DFT results

| Compound | Symmetry | Theory | Bulk elastic modulus [GPa] |
|---|---|---|---|
| Pd5CuSn6 intermetallic | P-3m1 | DFT (PBEsol) | 118 |
| hafnium niobium nitride Hf7NbN8 | C2/m | SevenNet-l3i5 (machine-learned potential) | 272 |